Simulation summary

compound, space group, system, functional, remark, result
delta′-Ti2N, I41/amd, r2SCAN structure, HSE06, -, average Fermi velocity 4.63 ×10⁵ m/s
Ta-site Ag in amorphous Ta50Si20N30, -, mean over sites, r²SCAN, not checked against measurements; a learned potential made the glass; some hops end in hardly any well; only 2 sites gave a value; sites were chosen for an easy hop of the host's atom, migration energy for exchange with a neighbouring Ta vacancy 0.55 eV; activation energy offset from tantalum self-diffusion by vacancy hopping (migration energy difference minus vacancy binding energy) -1.91 eV